First-principles data

## YMn2Si2C [P4/mmm]
r2SCAN meta-GGA results
largest local moment: 2.22 Bohr magnetons
magnetization: 0.00 T
modulus of the electron spin polarization P(E_F): 0.00 %
FM stabilisation energy against the most favourable competing order: -80 meV per magnetic atom

## BeMnAlBO6 [P21/c]
r²SCANh results
largest local moment: 2.47 Bohr magnetons
magnetization: 0.00 T
FM stabilisation energy against the most favourable competing order: -2 meV per magnetic atom

## ordered Rb0.5K0.5S [P-62m]
HSE06 hybrid DFT results
calculated bandgap energy: 2.59 eV

## Mg7NiO8 [P4/mmm]
r²SCAN+U results
E_form: -2.83 eV atom⁻¹